First-principles data

- IrCu2 (P-3m1): HISS (remark: without LO-TO splitting) highest Γ-point phonon frequency 240 cm^-1
- Sr6Bi3IBr2 (C2/m, #12), +4.5% biaxial strain in the (001) plane, other dimensions held: HSE06 (remark: without LO-TO splitting) highest Γ-point phonon frequency 121 cm^-1
- In2Ga2PSb3 (Cm, #8): SevenNet-l3i5 (machine-learned potential) (remark: without LO-TO splitting) highest Γ-point phonon frequency 320 cm^-1
- LiScNiSi (F-43m), +1.2% biaxial strain in the (001) plane: rev-vdW-DF2 (remark: without LO-TO splitting) highest Γ-point phonon frequency 443 cm^-1
- Sc3As2S (Immm), at 15 GPa: r2SCAN (remark: without LO-TO splitting) highest Γ-point phonon frequency 356 cm^-1
- alpha-VIr (Cmmm, #65), -1% uniaxial strain along [100]: HSEsol (remark: without LO-TO splitting) highest Γ-point phonon frequency 407 cm^-1
- BaCa4Cd (P4/mmm), -1.5% biaxial strain in the (001) plane: r2SCAN (remark: without LO-TO splitting) highest Γ-point phonon frequency 164 cm^-1
- NaRhSe2 (R3m, #160): PBEsol (remark: without LO-TO splitting) highest Γ-point phonon frequency 249 cm^-1
- VNi6Bi (P4/mmm, #123), -3% biaxial strain in the (001) plane, other dimensions held: HSE06 (remark: without LO-TO splitting) highest Γ-point phonon frequency 316 cm^-1
- Al6N5P (P31m, #157): r2SCAN (remark: without LO-TO splitting) highest Γ-point phonon frequency 729 cm^-1
- Nb3Ru (Fm-3m, #225): LDA (remark: doubtful: differences from other cells or methods may come from unequal k-meshes, smearings or other settings; without LO-TO splitting) highest Γ-point phonon frequency 239 cm^-1
- Zn2SnSe4 (I-4, #82): HSE06 (remark: without LO-TO splitting) highest Γ-point phonon frequency 247 cm^-1
- Sc2HfIr2 (P-3m1, #164): LDA (remark: without LO-TO splitting) highest Γ-point phonon frequency 265 cm^-1
- RbK4AuSb2 (R-3m, #166): PBEsol+D3 (remark: without LO-TO splitting) highest Γ-point phonon frequency 181 cm^-1
- MgScPtZn (F-43m, #216): PET-MAD-S 1.6 (machine-learned potential) (remark: without LO-TO splitting) highest Γ-point phonon frequency 273 cm^-1
- Sr2Ga3Ge (Pmm2, #25): PET-OMat-S (machine-learned potential) (remark: without LO-TO splitting) highest Γ-point phonon frequency 243 cm^-1